Simulation summary

According to BEEF-vdW, Cd3In2GaBi3S3 [Cm] (in the unit cell of Cd3In2GaSb3S3) has a density of states within about 0.4 eV of the Fermi level of 0.085 states/eV per atom.

At the HSE06+D3(BJ) level, ordered HfTe0.75Se0.25 [I4mm] (remark: doubtful: it relaxed to a cell whose proportions differ from the given one's by over 8%) shows a density of states within about 0.4 eV of the Fermi level of 0.267 states/eV per atom and an energy of mixing from HfTe and HfSe in the P4/nmm structure of 11.26 meV/atom.

According to r2SCAN meta-GGA, Y4Hf3ZrSb4 [C2/m] has a density of states within about 0.4 eV of the Fermi level of 0.892 states/eV per atom, a highest zone-centre vibration of the computed cell of 210.3 cm⁻¹ and an energy of mixing from YZrSb and YHfSb in the I4/mmm structure of -0.608 meV/atom.

According to DFT (PBEsol), Al3GaN2PAs [Cm] has a density of states within about 0.4 eV of the Fermi level of 0.161 states/eV per atom, a highest zone-centre vibration of the computed cell of 561.5 cm⁻¹ and an energy of mixing from Ga4N2PAs and Al4N2PAs in the I-42m structure of -3.305 meV/atom.

According to DFT (PBEsol), ordered Ta0.5Nb0.5Pd5 [C2/m] has a density of states within about 0.4 eV of the Fermi level of 0.574 states/eV per atom, a shear modulus (Hill average) of 89.03 GPa, a Young's modulus (Hill average) of 234.7 GPa, a Poisson's ratio (Hill average) of 0.318, a longitudinal speed of sound in a polycrystal of 5.173 km/s and a transverse speed of sound in a polycrystal of 2.673 km/s.

According to WC, MgY3O [Pm-3m] has a density of states within about 0.4 eV of the Fermi level of 0.749 states/eV per atom.

At the r2SCAN meta-GGA level, Ga3N2As [P3m1] shows a density of states within about 0.4 eV of the Fermi level of 0.080 states/eV per atom.

At the BEEF-vdW level, TaNbCo4Al6 [I4/mmm] (-1% biaxial strain parallel to (100)) shows a density of states within about 0.4 eV of the Fermi level of 0.533 states/eV per atom, an energy relative to the unstrained cell of 2.676 meV/atom and a mean in-plane stress, positive in tension of -3.080 GPa.

At the HSE06 hybrid DFT level, Mn2FeCoAl8 [I4/mmm] shows a density of states within about 0.4 eV of the Fermi level of 0.177 states/eV per atom, a spin polarisation near the Fermi level of -35.78 % and a largest spin moment on one atom of 1.391 μB.

According to optPBE-vdW, Zr2V2SnGe [Imma] has a density of states within about 0.4 eV of the Fermi level of 0.599 states/eV per atom and an energy of mixing from ZrVSn and ZrVGe in the P4/nmm structure of 28.64 meV/atom.

According to DFT (PBEsol), YNi2Si2 [I4/mmm] has a density of states within about 0.4 eV of the Fermi level of 0.652 states/eV per atom and a highest zone-centre vibration of the computed cell of 407.3 cm⁻¹.

At the r²SCAN-L level, YRu2P2 [Fmmm] shows a density of states within about 0.4 eV of the Fermi level of 0.384 states/eV per atom.